Simulation summary

Task: estimate the TASK result for a regular Ge-Ge bond site near the interface in model 2 of the GeO2/Ge(001) stack (depth in Ge = 0.0 Å, relative to interface 1) (remark: one site in one model; shallow levels aren't counted).
Answer: stable charge across the gap of Ge 0.00 e

Task: estimate the DFT (r2SCAN) result for SiO2/Ge(001) interface with a nearby oxygen vacancy (2-coordinated site (all Si) in amorphous SiO2, 5.3 Å away from interface 2) (remark: one site in one model; shallow levels aren't counted).
Answer: stable charge across the gap of Ge 0.00 e